First-principles data

| Crystal | Symmetry | Method | Volume [Å³/atom] |
|---|---|---|---|
| Sr₆As₂PSe | P2₁/c, No. 14 | r2SCAN+rVV10 | 33.7 |
| CdFeTi(PO₄)₃ | R3c, No. 161 | r2SCAN+U | 12.7 |
| La4CBiSb | Cmcm | r2SCAN+rVV10 | 30.9 |
| Cr(NH3)F3 | Aem2 | r2SCAN+U+rVV10 | 8.9 |
| intermetallic Ba₂SrIn | P4/mmm, No. 123 | DFT-r2SCAN | 50.3 |
| thallium gallium uranium chloride (TlGaUCl₆) | P3̄1c, No. 163 | r2SCAN+U | 34.4 |
| sodium copper cadmium sulfide (NaCuCdS₂) | P3m1, No. 156 | DFT-r2SCAN | 20.0 |
| cesium rubidium phosphide (CsRbP₃) | Fmmm, No. 69 | r2SCAN+rVV10 | 33.3 |
| cesium rubidium thallium chloride (CsRb₂TlCl₄) | P2/m, No. 10 | r2SCAN+rVV10 | 35.9 |
| Ta₂BSb | P6₃/mmc, No. 194 | DFT-r2SCAN | 16.3 |
| intermetallic La₃Pd₆Ga₂ | Im3̄m, No. 229 | DFT-r2SCAN | 20.3 |
| thallium manganese indium bromide (TlMn₂InBr₈) | C2/m, No. 12 | r2SCAN+U+rVV10 | 31.7 |
| cesium lithium fluoride (Cs₃Li₂F₆) | I4/mmm, No. 139 | DFT-r2SCAN | 18.7 |
| C₂₄H₃₈Si₂ | P1̄, No. 2 | r2SCAN+rVV10 | 8.3 |
| intermetallic CoPt₁₂Ga₃ | P4/mmm, No. 123 | DFT-r2SCAN | 14.8 |
| intermetallic La₃NiGa₁₀ | Pmmm, No. 47 | DFT-r2SCAN | 20.4 |